substrate-free ZrO2 film 6 cation layers thick, cut parallel to the (110) plane of the tetragonal P42/nmc crystal, indexed using lattice constants 3.6 × 3.6 × 5.2 Å, O-to-N exchange, 1 × (3 O out, 2 N in) per face per lateral cell of 26 Å² by r²SCAN+rVV10 (remark: not checked against measurements; it may have no barrier to the lower form; only metastable; the k-mesh can miss a band edge) => electron affinity (EA) based on the bulk conduction band edge, averaged over the top and bottom surfaces 3.71 eV
8-cation-layer free-standing (100) slab of NaCl-type AlN (Fm-3m), 2×2 slab, coverage of 2 HF per 32 Å² on each face by one-shot HSE06 on r²SCAN+rVV10 orbitals and geometries (remark: not checked against measurements; it may have no barrier to the lower form; sensitive to the arrangement of H; only metastable; the k-mesh can miss a band edge) => electron affinity (EA) based on the bulk conduction band edge, averaged over the top and bottom surfaces 2.42 eV
slab model of the orthorhombic Pca21 HfO2 (011) surface (free-standing, 8 cation layers), c-axis polarization, substitution of 2 F for one O on both sides of the slab (3 per side, cell area 37 Å²) by r²SCAN+rVV10 (remark: not checked against measurements; the k-mesh can miss a band edge) => χ (P⁺ surface) 4.18 eV
slab model of the orthorhombic Pca21 Hf0.5Zr0.5O2 (010) surface (free-standing, 6 cation layers), P ∥ c, alternating Hf/Zr planes, 1×2 cell, clean by HSE06 on r²SCAN+rVV10 geometries (remark: not checked against measurements; it may have no barrier to the lower form; only metastable; the k-mesh can miss a band edge) => depth of the bulk conduction band minimum below the higher of the two surface vacuum levels 3.58 eV, bulk-referenced electron affinity (lower-vacuum-level side) 2.73 eV